Simulation summary

## amorphous mixed oxide of indium, gallium and zinc in the atomic proportions 2:2:1, O atom (bonded to 3 Ga at 1.91 to 1.97 Å), quenched structure 5, no defects
HSE06 on r2SCAN geometries results
remark: such values missed their lab check; a learned potential made the glass
quadrupole coupling C_Q of ¹⁷O: 5.00 MHz

## Ga2O3 (amorphous), O atom (bonded to 3 Ga at 1.84 to 2.06 Å), quenched structure 2, no defects
HSE06 on r2SCAN geometries results
remark: such values missed their lab check; a learned potential made the glass
quadrupole coupling C_Q of ¹⁷O: 6.44 MHz